double perovskite LiBa2ReO6
functional: DFT (r2SCAN)
mean atomic volume: 13.4 Å^3/atom

Cu2GaBS4 (I-4, #82)
functional: an optimally tuned hybrid with spin-orbit coupling
calculated electronic band gap: 3.28 eV

LiSn2Se3 (Immm, #71)
functional: r²SCAN+rVV10
mean atomic volume: 23.7 Å^3/atom

V(SH)S (P21/m, #11)
functional: DFT (r2SCAN)
G-modulus: 13 GPa
tensile modulus: 35 GPa